First-principles data

r2SCAN meta-GGA predicts that ScAl2Si2 (space group P-3m1) has an average volume per atom of 18 Å^3/atom.
r2SCAN meta-GGA predicts that Sc4Zr7Pb2B20 (space group P-6m2) has a net magnetization of 0.0 Bohr magnetons per atom.
r2SCAN meta-GGA gives ScAlO3 (space group R3c) a flatness of the minimum-surface-energy crystal shape of 1.
r2SCAN meta-GGA gives Ge2O3(TeO3) (space group P31m) an average volume per atom of 11 Å^3/atom.